DFT results

Task: estimate the r²SCAN result for orthorhombic GdGaO<sub>2</sub> in Pmc2<sub>1</sub>, orthorhombic.
Answer: heat of formation -2.7 eV/atom

Task: estimate the r²SCAN result for rhombohedral SrHf<sub>2</sub>CoP<sub>4</sub> in R3m, rhombohedral.
Answer: heat of formation -1.1 eV/atom